First-principles data

Ta$_2$W$_3$S$_{10}$ (Cm), nanosheet, layer count 1
functional: DFT (r2SCAN)
density of states N(E) averaged over approximately E$_F$ ± 0.2 eV: 0.301 states/eV per atom